When Ta on Ru's site at the coherent twin boundary on (111) in Ru (Fm-3m) is calculated with r2SCAN (remark: this method missed its lab check), the change in fault energy per 1% of sites, estimated for a dilute random solid solution is -5.3 mJ/m².

We ran r2SCAN on Ag on Cu's site at the coherent twin boundary on (111) in Cu (Fm-3m) (remark: this method missed its lab check) and found that its change in fault energy per 1% of sites, estimated for a dilute random solid solution is -0.1 mJ/m².

We ran r2SCAN on Ca on Rh's site at the intrinsic stacking fault on (111) in Rh (Fm-3m) (remark: this method missed its lab check) and found that its change in fault energy per 1% of sites, estimated for a dilute random solid solution is -19.4 mJ/m².